Computed values

orthorhombic Li2O in Pnma, uniaxial strain ε = +0.75% along [001] by GGA-PBEsol (remark: doubtful) -> hole mass (harmonic mean over directions) 1.500 m_e
orthorhombic Mg2Cd2TeSe3 in Fmm2 by revM06 (remark: doubtful: it includes the strain energy of another functional's geometry) -> energy relative to the C2 order 1.247 meV/atom